Computed values

| Formula | Space group | Case | Theory | Remark | Result |
|---|---|---|---|---|---|
| MgAgCu | P4/nmm | - | r2SCAN+SOC | - | density of states within about 0.2 eV of the Fermi level 0.297 states/eV per atom |
| ordered Mg0.75Hg0.25S | P-43m | - | PBEsol | - | calculated band gap 1.89 eV |
| LuRu2P2 | I4/mmm | - | PBEsol | - | volume 14.9 Å³ per atom |
| ScBiSb2Se2Te4 | Pm | +1% (010) biaxial strain | HSE06+D3(BJ) | - | calculated smallest direct gap 1.238 eV |
| GaNbO4 | P21212 | - | MS1 | - | formation energy -2.36 eV per atom |
| LuScTe2BrCl | Pmm2 | -3% (001) biaxial strain | HISS | - | calculated band gap 1.33 eV |
| MnPdCuGe2 | I-4m2 | - | r²SCAN | - | formation energy -0.04 eV per atom |
| Mn3Pb | Cmcm | - | r²SCAN | doubtful | formation energy 0.14 eV per atom |
| CH4 | I-43m | pressure: 1 GPa | PBEsol+D3(BJ) | - | volume 7.6 Å³ per atom |
| Ba2PI | P-3m1 | - | r²SCAN | doubtful: two programs disagree under PBEsol | mean lattice thermal conductivity at 300 K 1.617 W/(m K); lattice thermal conductivity across the c axis at 300 K 1.892 W/(m K); lattice thermal conductivity along the c axis at 300 K 1.066 W/(m K); mean lattice thermal conductivity at 300 K with a single isotope of each element 1.620 W/(m K) |
| Ta3In | P4/mmm | - | r2SCAN+SOC | - | density of states within about 0.2 eV of the Fermi level 0.561 states/eV per atom; mean Fermi velocity 3.647 10⁵ m/s |
| orthorhombic CsPbBr3 | - | uniaxially strained by +1.6% along [010] | r²SCAN | - | lowest optical phonon at the zone centre (negative if imaginary) 19.18 cm⁻¹; mean electronic relative permittivity 3.630; long-wavelength refractive index (mean over directions) 1.905 |